DFT results

- ZrTe2S in P21/m: r2SCAN+D3(BJ) average distance from the Zr site to its 2 nearest neighbors 2.617 angstrom